Computed values

hexagonal iridium niobium sulfide (IrNb₃S₆) (space group No. 182)
functional: DFT (r2SCAN)
Bader volume averaged over Ir sites: 15.6 Å^3
Bader volume averaged over Nb sites: 13.1 Å^3
Bader volume averaged over S sites: 19.7 Å^3

(NH4)2ReBr6 (space group Fm-3m)
functional: hybrid DFT (HSE06)
calculated smallest direct band-gap energy Eg,dir: 2.73 eV

CeCr4Am3O12 (space group Pm)
functional: r2SCAN+U
saturation magnetic polarisation Js: 0.96 T
electron spin polarisation at εF: 100 %

monoclinic TlNiO₃ (thallium nickelate) (space group No. 14)
functional: r2SCAN+U
effective density of states in the valence band at room temperature: 1.5e+19 per cm³
separation of the two highest valence bands in the VBM spin channel: 0.04 eV
ΔE to VB top of opposite spin: 0.58 eV

cubic intermetallic HfIrPdZn (space group No. 216)
functional: DFT (r2SCAN)
Drude plasma frequency: 5.69 eV
rms band velocity at the Fermi level: 6.62 ×10⁵ m/s
bulk resistivity × electron mean free path: 10.2 ×10⁻¹⁶ Ω m²

Ta2Nb4Mo (space group P-1)
functional: DFT (r2SCAN)
C11: 225 GPa
C12: 173 GPa
C13: 171 GPa
C22: 245 GPa
C23: 172 GPa
C33: 241 GPa

HfNbCoSi2 (space group C2/m)
functional: DFT (r2SCAN)
remark: metallic, and in good metals electrons carry most of the heat
B/G ratio: 1.64
P-wave velocity VP: 6.28 km s⁻¹
transverse elastic wave velocity vt: 3.65 km s⁻¹
mean acoustic wave velocity: 4.05 km s⁻¹
Debye temperature θD: 491 K
theoretical minimum κL: 1.3 W/m·K

orthorhombic intermetallic V₃Co₂Rh₃ (space group No. 47)
functional: DFT (r2SCAN)
Drude plasma frequency: 3.15 eV
rms band velocity at the Fermi level: 2.74 ×10⁵ m/s
bulk resistivity × electron mean free path: 14.7 ×10⁻¹⁶ Ω m²
minimum plasma energy ħω_p: 2.54 eV
ωp,max: 4.06 eV
ρλ product along the best axis: 9.00 ×10⁻¹⁶ Ω m²